Task: estimate the r²SCAN result for anatase TiO₂ (I41/amd) doped with Ta on 1.56% of the Ti sites (4.6×10²⁰ cm⁻³) (ordered array of charge-neutral dopants, undoped r2SCAN cell parameters, dopant point group -42m) (remark: not checked against measurements).
Answer: average Ta nearest-neighbor distance 1.971 angstrom, smallest interatomic separation between Ta and its nearest neighbors (NN) 1.950 angstrom, d_max(Ta–NN) 2.012 angstrom, shift of Ta away from its nominal lattice site 0.00 angstrom and average distance from the original host atom to its nearest neighbors before substitution 1.951 angstrom

Task: estimate the r²SCAN result for rutile GeO₂ (P42/mnm) with Ta at 6.25% of the Ge positions and a dopant density of 2.2 × 10²¹ /cm³ (periodic array of neutral dopants, at the undoped r2SCAN lattice, site symmetry mmm) (remark: not checked against measurements).
Answer: average Ta nearest-neighbor distance 1.990 angstrom, smallest interatomic separation between Ta and its nearest neighbors (NN) 1.985 angstrom, d_max(Ta–NN) 1.992 angstrom, shift of Ta away from its nominal lattice site 0.00 angstrom, total moment μ_tot per dopant 0.93 Bohr magnetons and average distance from the original host atom to its nearest neighbors before substitution 1.888 angstrom